formula; symmetry; case; theory; remark; calculated smallest direct gap [eV]
(10-10) Cd1 Ga2 Hf1 O6 surface; P-3m1; film thickness 5.9 Å; HSE; -; 3.126
(010) Cu2 Hg1 Se1 Si1 Te3 surface; Cm; film thickness 8.5 Å; LDA; doubtful: the cells may differ in a second way, such as a distortion that only some of them made, so their differences needn't come from the stated change; 1.095
(100) Cd1 Mg1 O6 Zn4 surface; C2/m; film thickness 6.5 Å; r²SCAN; -; 1.206
Ge1 I4 Pb1; C2/m; -; HISS+SOC; -; 2.432